BaHgIn2Te4 in P4/nbm
functional: r2SCAN+rVV10
atomic volume: 33.7 Å³ per atom

VSeF2 in P1, no. 1
functional: r2SCAN+U+rVV10
remark: the magnetic order is undecided
highest magnetic moment on any atom: 1.97 μ_B
magnetization: 0.35 T
abs(P(EF)): 99 %
energetic preference for ferromagnetism over the lowest-lying alternative ordering: 0.0 meV per magnetic atom

Sc3Ir3SiP2 in P-62m, no. 189
functional: DFT-r2SCAN
enthalpy of formation: -1.36 eV/atom

PtAl4Ge5 in P-1, no. 2
functional: DFT-r2SCAN
total magnetic moment per atom: 0.00 μ_B/atom

LiScMg2Cr4Si4 in Pm, no. 6
functional: DFT-r2SCAN
incompressibility: 79 GPa

NiCoScF7 in P21/c
functional: r2SCAN+U
atomic volume: 11.1 Å³ per atom

Cu5InTe4 in P1, no. 1
functional: r2SCAN+rVV10
atomic volume: 23.3 Å³ per atom

Sr2FeH6 in Fm-3m, no. 225
functional: DFT-r2SCAN
atomic volume: 11.3 Å³ per atom

ScTi2Se6 in C2/m
functional: r2SCAN+rVV10
atomic volume: 22.7 Å³ per atom

BaIn2Ge2As2 in R3m
functional: r2SCAN+rVV10
incompressibility: 54 GPa

Nb5CuB3 in P3m1
functional: DFT-r2SCAN
calculated band gap: 0.00 eV

Cr2GaC in P63/mmc
functional: DFT-r2SCAN
enthalpy of formation: -0.10 eV/atom